DFT results

formula, symmetry, case, method, computed smallest valence-to-conduction band gap at the same k-point [eV], observed
ordered Cs0.5Rb0.5Cl, No. 164, +3% isotropic strain within the (0001) plane, PBE0, 6.930, -
altaite (PbTe), -, "under uniaxial strain of +1.5% in the [001] direction, other dimensions fixed", GW (G0W0 from PBE), 1.166, "unstrained PbTe (rocksalt, Fm-3m): smallest direct gap = 0.32 eV (300 K)"